First-principles data

| Compound | Space group | System | Theory | Result |
|---|---|---|---|---|
| Zr2CrWTa4C8 | P-1, triclinic | +3% equibiaxial strain in (001) | r2SCAN | mean density of states in a window of roughly ±0.4 eV centred on EF 0.320 states/eV per atom; degree of spin polarisation around EF 1.35 %; largest atomic spin magnetic moment 2.493 μB; strain energy Es 37.40 meV atom⁻¹; mean in-plane stress σ∥ (positive = tensile) 16.87 GPa |
| C3H6N10Te3 | P1, triclinic | under 2 GPa pressure | rVV10 | mean density of states in a window of roughly ±0.4 eV centred on EF 0.152 states/eV per atom |
| YCu2Ni2In | P-4m2, tetragonal | - | r2SCAN | mean density of states in a window of roughly ±0.4 eV centred on EF 0.631 states/eV per atom |
| Sn7C7Si2 | P3m1, trigonal | - | r2SCAN-L | mean density of states in a window of roughly ±0.4 eV centred on EF 0.230 states/eV per atom |
| Nb4Mo2Si3Ge | Immm, orthorhombic | - | rev-vdW-DF2 | mean density of states in a window of roughly ±0.4 eV centred on EF 0.634 states/eV per atom |
| Co9AgCu2 | P-1 | -1% biaxial strain in the (001) plane | r2SCAN | mean density of states in a window of roughly ±0.4 eV centred on EF 0.822 states/eV per atom; degree of spin polarisation around EF -69.55 %; largest atomic spin magnetic moment 1.935 μB |
| Fe7Co2Al3 | Immm | Immm order with 67% unlike pairs | PBEsol+SOC | mean density of states in a window of roughly ±0.4 eV centred on EF 0.997 states/eV per atom; largest atomic spin magnetic moment 2.371 μB; maximum absolute m_orb over all atomic sites 0.074 μB |
| PdPt3Si4 | Cm, monoclinic | - | r2SCAN | mean density of states in a window of roughly ±0.4 eV centred on EF 0.234 states/eV per atom; ΔE vs. Pm order 1.452 meV atom⁻¹ |
| YRu4Si6 | I-42m, tetragonal | -4.5% axial strain in the [110] direction | rSCAN | mean density of states in a window of roughly ±0.4 eV centred on EF 0.341 states/eV per atom |
| SrCa7Ni4 | P1, triclinic | +1.5% equibiaxial strain in (100) | HSE06 | mean density of states in a window of roughly ±0.4 eV centred on EF 0.559 states/eV per atom; strain energy Es 1.857 meV atom⁻¹; mean in-plane stress σ∥ (positive = tensile) 0.623 GPa |
| MnAu2Al | Pmmm, orthorhombic | - | TM | mean density of states in a window of roughly ±0.4 eV centred on EF 0.442 states/eV per atom; largest atomic spin magnetic moment 3.741 μB |
| Cr3S4 | R-3, rhombohedral | under 4 GPa pressure | rSCAN | mean density of states in a window of roughly ±0.4 eV centred on EF 0.605 states/eV per atom |
| Be8HfNb3 | Fmmm | - | r2SCAN+SOC | mean density of states in a window of roughly ±0.4 eV centred on EF 0.376 states/eV per atom |
| FeAu7 | I4/mmm, tetragonal | - | PBEsol | mean density of states in a window of roughly ±0.4 eV centred on EF 0.715 states/eV per atom; largest atomic spin magnetic moment 3.145 μB |
| CuGa4MnSe8 | R3m, rhombohedral | +3% equibiaxial strain in (0001) | r2SCAN | mean density of states in a window of roughly ±0.4 eV centred on EF 0.179 states/eV per atom; degree of spin polarisation around EF 74.75 %; largest atomic spin magnetic moment 4.114 μB; strain energy Es 16.61 meV atom⁻¹; mean in-plane stress σ∥ (positive = tensile) 3.946 GPa |
| AsO | Cmc21 | at 4.5 GPa | PBEsol+D3 | mean density of states in a window of roughly ±0.4 eV centred on EF 0.227 states/eV per atom |